Computed values

Task: estimate the r2SCAN result for P(O) (site 1 of 2) in Ca1 Ni4 O8 [R-3m] (1 in 16).
Answer: calculated gap between filled and empty levels 0.000 eV

Q: What does MACE-MPA-0 (machine-learned potential) give for O8 Ti1 Zr3 [Cmmm]?
A: The volume is 12.6 Å³/atom.

Task: estimate the HSE06 result for the (100) surface of Au3Ag2Sn2 [C2/m] (9.9 Å film) (remark: doubtful: it includes the strain energy of another functional's geometry).
Answer: surface energy 0.56 J/m2

Task: estimate the r2SCAN result for Zr4CoNiPt2 [Pm].
Answer: mean distance from Co to its 11 nearest neighbours 2.850 Å and mean distance from Ni to its 11 nearest neighbours 2.857 Å

Task: estimate the PBEsol result for an Al5 Fe6 Mn1(010) slab [Cmmm] (18.0 Å film).
Answer: net magnetic moment 0.52 μB/atom

Task: estimate the r²SCAN+D3(BJ)-ATM result for V(Cu)^0 in Cu4 La4 O4 S1 Se3 [P4mm] (32-atom cell, from the pure elements).
Answer: formation energy 0.23 eV

Task: estimate the PBEsol result for In5 Li1 Pr1 [P4/mmm].
Answer: net magnetic moment 0.33 μB/atom

Q: What does TM give for Ga(Sn) (site 3 of 3) in Nb1 S7 Se1 Sn3 [P3m1] (1 in 9)?
A: The density of states within about 0.4 eV of the Fermi level is 0.389 states/eV per atom.

Q: What does PBEsol give for a Cu2 Mo1 Ti3(110) slab [P4/mmm] (8.9 Å film)?
A: The surface energy is 2.15 J/m2.

Q: What does HSE06 give for Al(Fe) (site 1 of 2) in Cs6 Fe2 O5 [Cm] (1 in 4)?
A: The calculated widest gap near the Fermi level is 1.203 eV, the calculated gap between filled and empty levels is 1.144 eV, the net spin moment of the cell is 3 μB and the largest spin moment on one atom is 3.356 μB.

Task: estimate the r2SCAN result for Au6 Cr1 Pd2 [C2/m] (remark: not the ground state).
Answer: density of states within about 0.2 eV of the Fermi level 0.390 states/eV per atom, spin polarisation near the Fermi level 24.34 % and largest spin moment on one atom 3.834 μB

Q: What does r2SCAN give for a Pt3 Si3 Ti2 Zr1(11-20) slab [P3m1] (8.4 Å film)?
A: The mean distance to the nearest neighbour is 2.481 Å, the distance between the film's outermost nuclei is 6.640 Å and the shortest distance between two atoms is 2.390 Å.

Task: estimate the EAM (force field) result for Ag4 Al1 Au3 Cu1 [Cm].
Answer: volume 16.3 Å³/atom

Q: What does r2SCAN give for N(O) (site 2 of 3) in Hf1 O8 Ti3 [Immm] (1 in 32)?
A: The substitution energy is 5.09 eV.

Q: What does r2SCAN give for a C1 Ga1 Mn1 Mo1(11-20) slab [P-3m1] (7.4 Å film)?
A: The surface energy is 2.11 J/m2.

Q: What does r²SCAN+D3(BJ)-ATM give for Sc substituting for Ca in CaAl2O4 [P21/m] (1 in 4)?
A: The net spin moment of the cell is 1 μB and the largest spin moment on one atom is 0.591 μB.

Task: estimate the BEEF-vdW result for S substituting for Se (site 2 of 2) in Ba4Se2IBr [P2/m] (1 in 8) (remark: doubtful: it includes the strain energy of another functional's geometry).
Answer: substitution energy -0.25 eV

Task: estimate the r2SCAN result for a Mo1 Nb5 W4(110) slab [P4/mmm] (9.1 Å film).
Answer: surface energy 2.83 J/m2

Q: What does TM give for an Au1 Ga6 Ru5(001) slab [Immm] (12.7 Å film)?
A: The work function is 4.82 eV.

Q: What does PBEsol give for an Ag3 Pd4(101) slab [I4/mmm] (8.3 Å film)?
A: The density of states within about 0.2 eV of the Fermi level is 0.941 states/eV per atom.

Task: estimate the PBEsol result for an Au1 Fe1 Pt2(110) slab [P4/mmm] (3.9 Å film).
Answer: net magnetic moment 1.03 μB/atom

Task: estimate the PBEsol result for an As2 La1 Zn1(100) slab [P4/nmm] (4.1 Å film).
Answer: work function 4.40 eV

Q: What does HSE06 give for a neutral Rh interstitial in ZrRhAs [F-43m] (24-atom cell, from the pure elements) (remark: doubtful: it includes the strain energy of another functional's geometry)?
A: The formation energy is 1.74 eV.

Q: What does BEEF-vdW give for Al4 Cd1 Ga1 In1 La1 [P4mm]?
A: The volume is 22.6 Å³/atom.

Q: What does PBEsol give for V(Y)^0 in La2 Sn1 Y1 [P4/mmm] (32-atom cell, from the pure elements)?
A: The formation energy is 1.27 eV.

Task: estimate the PBE0 result for Sn(As) (6-fold site) in As2 Cd1 Sr2 [Cmc2_1] (1 in 12).
Answer: calculated gap between filled and empty levels 0.958 eV, net spin moment of the cell 1 μB and largest spin moment on one atom 0.285 μB

Task: estimate the PBEsol result for D03 Ta3W.
Answer: volume 17.0 Å³/atom

Q: What does r²SCAN+SOC give for CsNa2TaS4 [I-42m]?
A: The calculated band gap is 2.93 eV.

Task: estimate the r²SCAN+rVV10 result for a neutral Ta-on-W antisite in TaWS4 [R3m] (24-atom cell, from the pure elements) (remark: doubtful: it includes the strain energy of another functional's geometry).
Answer: formation energy -0.91 eV

Q: What does r2SCAN give for Ba1 Ir2 Sn2 [P4/nmm]?
A: The volume is 23.3 Å³/atom.

Task: estimate the r2SCAN result for W(Nb) (site 2 of 2) in α-diniobium carbide [Pnma] (1 in 16).
Answer: density of states within about 0.4 eV of the Fermi level 0.334 states/eV per atom

Q: What does HSE12+SOC give for the (010) surface of Ti2NbB4 [Immm] (8.1 Å film) (remark: doubtful: it includes the strain energy of another functional's geometry)?
A: The surface energy is 4.14 J/m2.